Simulation summary

tetragonal Sc3Ru2Al intermetallic in #123, (101) facet, thickness t = 9.2 Å by r2SCAN -> average nearest-neighbor distance 2.670 angstrom, z_max − z_min of the slab's atomic positions 7.884 angstrom, minimum nearest-neighbour distance 2.543 angstrom
orthorhombic cesium rubidium thallium antimonide (CsRbTlSb) in #44, (100) facet, thickness t = 4.6 Å by PBEsol -> average nearest-neighbor distance 3.245 angstrom, z_max − z_min of the slab's atomic positions 4.653 angstrom, minimum nearest-neighbour distance 2.802 angstrom